PET-OMat-S (machine-learned potential) predicts that ScGa2Al3N6 [Cm, No. 8] has a compression modulus of 170 GPa.